Calculated properties

alpha-Zr in P63/mmc / r²SCAN / phonon-limited resistivity at 300 K along the most conductive direction (r2SCAN, with any spin-orbit correction): 37.97 uOhm cm
L12 AlZr3 / r²SCAN / phonon-limited resistivity at 300 K along the most conductive direction (r2SCAN, with any spin-orbit correction): 36.51 uOhm cm
orthorhombic CuZr4O2 in Cmcm, no. 63 / r²SCAN / phonon-limited resistivity at 300 K along the most conductive direction (r2SCAN, with any spin-orbit correction): 40.51 uOhm cm
orthorhombic Cd2PdLa in Cmcm, no. 63 / r²SCAN / phonon-limited resistivity at 300 K along the most conductive direction (r2SCAN, with any spin-orbit correction): 20.19 uOhm cm
cubic MoNb3 in Fm-3m, no. 225 / r²SCAN / phonon-limited resistivity at 300 K along the most conductive direction (r2SCAN, with any spin-orbit correction): 11.61 uOhm cm
hexagonal InPdY in P-62m, no. 189 / r²SCAN / phonon-limited resistivity at 300 K along the most conductive direction (r2SCAN, with any spin-orbit correction): 28.78 uOhm cm
Zr4N in P2/m, spin-orbit: if heavy / r²SCAN / phonon-limited resistivity at 300 K along the most conductive direction (r2SCAN, with any spin-orbit correction): 54.47 uOhm cm / resistivity along the most resistive direction divided by that along the least resistive (r²SCAN, any spin-orbit correction included): 2.14 / ρph(77 K) from Ziman's resistivity formula: 11.13 uOhm cm / d ln ρe-ph/dT at T = 300 K (r2SCAN, SOC-corrected where applicable): 0.374 % per K / electron Drude lifetime τD at T = 300 K from r2SCAN, with spin–orbit correction if any: 10.3 fs / ħω_p (r2SCAN, incl. any SOC correction): 2.50 eV
hexagonal Sc3GeN2 in P63/mmc, no. 194 / r²SCAN / phonon-limited resistivity at 300 K along the most conductive direction (r2SCAN, with any spin-orbit correction): 23.23 uOhm cm
Ti4Ni2P3 in Amm2 / r²SCAN / phonon-limited resistivity at 300 K along the most conductive direction (r2SCAN, with any spin-orbit correction): 54.18 uOhm cm
YRhAl in Pnma / r²SCAN / phonon-limited resistivity at 300 K along the most conductive direction (r2SCAN, with any spin-orbit correction): 29.48 uOhm cm
trigonal Ti6N in P-31m, no. 162 / r²SCAN / phonon-limited resistivity at 300 K along the most conductive direction (r2SCAN, with any spin-orbit correction): 70.47 uOhm cm
rhombohedral Sc2PS in R-3m, no. 166, spin-orbit: if heavy / r²SCAN / phonon-limited resistivity at 300 K along the most conductive direction (r2SCAN, with any spin-orbit correction): 14.05 uOhm cm / resistivity along the most resistive direction divided by that along the least resistive (r²SCAN, any spin-orbit correction included): 1.19 / Ziman resistivity ρe-ph at T = 77 K (r²SCAN plus SOC correction, if any): 1.33 uOhm cm / d ln ρe-ph/dT at T = 300 K (r2SCAN, SOC-corrected where applicable): 0.398 % per K / electron Drude lifetime τD at T = 300 K from r2SCAN, with spin–orbit correction if any: 12.9 fs / intraband plasma energy at the r2SCAN level: 5.06 eV
ZnV2C MAX phase / r²SCAN / phonon-limited resistivity at 300 K along the most conductive direction (r2SCAN, with any spin-orbit correction): 56.11 uOhm cm
monoclinic Y6Se2S3 in C2/m, no. 12, spin-orbit: if heavy / r²SCAN / phonon-limited resistivity at 300 K along the most conductive direction (r2SCAN, with any spin-orbit correction): 43.00 uOhm cm / resistivity along the most resistive direction divided by that along the least resistive (r²SCAN, any spin-orbit correction included): 2.06 / Ziman resistivity ρe-ph at T = 77 K (r²SCAN plus SOC correction, if any): 8.70 uOhm cm / phonon-limited TCR at 300 K: 0.360 % per K / electron Drude lifetime τD at T = 300 K from r2SCAN, with spin–orbit correction if any: 11.4 fs / ħω_p (r2SCAN, incl. any SOC correction): 2.87 eV
orthorhombic RhNi2Mo in Pmm2, no. 25 / r²SCAN / phonon-limited resistivity at 300 K along the most conductive direction (r2SCAN, with any spin-orbit correction): 27.28 uOhm cm
Sc8CN3 in R-3m / r²SCAN / phonon-limited resistivity at 300 K along the most conductive direction (r2SCAN, with any spin-orbit correction): 19.62 uOhm cm